Formula  System  Functional  Remark  Result
(101) facet of SiO2 (α-cristobalite) terminated by NH2 at an areal density of 4.9 nm⁻²  band of the rock of NH2 bonded to Si (mixed with the motion of the slab's own bonds; 3 modes per cell) at the reacting site before the step N-H* + Hf(NEtMe)4 → N-Hf(NEtMe)3* + HNEtMe, 1.6 nm² surface cell  DFT-PBEsol  not checked against measurements; one of several forms of this termination; rough, from few k-points  in-plane infrared intensity Ix + Iy per cell 450 km/mol
Si(110) surface with all other sites capped by H  band of the bend of SiH bonded to Ge and two Si (2 modes per cell) at the reacting site before the step Si2H6(g) → Si2H5* + H* (at two bonded surface atoms (bare Ge and bare Ge)), 1.3 nm² surface cell  DFT-PBEsol  not checked against measurements  IR intensity per cell from the dynamic dipole normal to the surface 0.9 km/mol
bare (0001)-oriented Ru  band of the skeletal bend at B bonded to two F and Ru (mixed with the skeletal bend at Ru bonded to B and 9 Ru; the lower in wavenumber of 2 such; one mode per cell) at the reacting site before the step F* + BF2* → BF3 (earlier: BF3 dissociates at its bond to F), 1.0 nm² surface cell  r2SCAN+rVV10  not checked against measurements  IR intensity per cell from the dynamic dipole normal to the surface 0.0 km/mol
(0001) surface of β-Si3N4 bearing 6.0 NH2 and 6.0 NH per square nanometer  band of the antisymmetric N-H stretch of weakly hydrogen-bonded NH2 bonded to Hf and Si (one mode per cell) at the reacting site after the step N-H* + Hf(OMe)4 → N-Hf(OMe)3* + MeOH, 1.5 nm² surface cell  DFT-PBEsol  not checked against measurements; the product may have lower forms; rough, from few k-points  in-plane infrared intensity Ix + Iy per cell 54 km/mol